Simulation summary

We ran r²SCAN on CrPt6Al in P4/mmm and found that its N(E<sub>F</sub>) is 1.08 per eV per atom.

We ran r2SCAN+U on MoSr<sub>3</sub>NaO<sub>6</sub> in C2/c and found that its zz component of the Na electric-field-gradient tensor in its principal axis system is -1.65 ×10²¹ V/m², its η<sub>Q</sub>(Na) is 0.04, its magnitude of e²qQ/h at the Na site is 4.14 MHz, its highest ν<sub>NQR</sub>(Na) is 2.07 MHz, its zz component of the Mo electric-field-gradient tensor in its principal axis system is 9.87 ×10²¹ V/m² and its η<sub>Q</sub>(Mo) is 0.36.

We ran r²SCAN on GeSi in P-6m2 and found that its energy spacing of the two uppermost valence bands is 0.00 eV.

We ran r²SCAN on Rh<sub>4</sub>Ge<sub>3</sub>As in Pm and found that its 11 component of the elastic stiffness tensor in Voigt notation is 338 GPa, its 12 component of the elastic stiffness tensor in Voigt notation is 126 GPa, its 13 component of the elastic stiffness tensor in Voigt notation is 125 GPa, its 22 component of the elastic stiffness tensor in Voigt notation is 218 GPa, its 23 component of the elastic stiffness tensor in Voigt notation is 144 GPa and its 33 component of the elastic stiffness tensor in Voigt notation is 269 GPa.